- In3Al3Se2Te4 in Cm, +1% biaxial strain in the (001) plane: HSE06+D3 calculated band-gap energy 1.90 eV
- Ga7AlTe3Se5 in P3m1, +0.75% biaxial strain in the (0001) plane: HSE06+D3(BJ) calculated band-gap energy 1.20 eV
- Mg2Ga in P-62c, at 8 GPa: OFR2 calculated band-gap energy 0.00 eV
- PbB2S4 in I422, on the lattice of PbB2Se4: HSE calculated band-gap energy 2.87 eV